Simulation summary

Li2RuCl6 (space group R-3) was studied in rVV10, where its bulk modulus B_0 equals 22 GPa. Cd2RbBO3Cl2 (space group R32) was studied in DFT (PBEsol), where its bulk modulus B_0 equals 23 GPa. Within DFT (PBEsol), Ag3Mg2Sr (space group P6/mmm) is found to have a bulk modulus B_0 of 54 GPa. BiCa3BrCl2 (space group P4/mmm) was studied in DFT (PBEsol), where its bulk modulus B_0 equals 33 GPa. Mg2BN2I (space group C2/c) was studied in DFT (PBEsol), where its bulk modulus B_0 equals 69 GPa. Within DFT (PBEsol), Pd5Ru (space group P-62m) is found to have a bulk modulus B_0 of 226 GPa. Within MACE-MPA-0 (machine-learned potential), PtIrGeSi (space group Pmc2_1) is found to have a bulk modulus B_0 of 175 GPa. Ga5In3Se5S3 (space group P3m1) was studied in MACE-MPA-0+D3(BJ) (machine-learned potential), where its bulk modulus B_0 equals 34 GPa. CaSr3Cl8 (space group I4/mmm) was studied in SevenNet-0 (machine-learned potential), where its bulk modulus B_0 equals 36 GPa. Within DFT-LDA, NiNb (space group P4/mmm) is found to have a bulk modulus B_0 of 225 GPa. Within DFT (PBEsol), TiHfC2 (space group P4/mmm) is found to have a bulk modulus B_0 of 255 GPa. AgICl6 (space group Fm-3m) was studied in DFT (PBEsol), where its bulk modulus B_0 equals 32 GPa.